{"formula": "monoclinic SnSc4GeSe2", "sg": "P2/m", "xc": "r2SCAN-L", "remark": "doubtful: it includes the strain energy of another functional's geometry", "energy of mixing from Sc2GeSe and Sc2SnSe in the R-3m structure [meV/atom]": 0.250}